Simulation summary

Formula & Space group & System & Theory & Remark & Result \\
\hline
C15 HfNi2 & Fd-3m & - & MACE-MPA-0 (machine-learned potential) & without LO-TO splitting & highest zone-center phonon frequency 307 cm⁻¹ \\
ZrTiPb2 & Pmma & +3% uniaxial strain along [100] & DFT-LDA & - & density of states within about 0.2 eV of the Fermi level 0.563 states/eV per atom; energy relative to the unstrained cell 4.322 meV/atom; uniaxial stress, positive in tension 2.133 GPa \\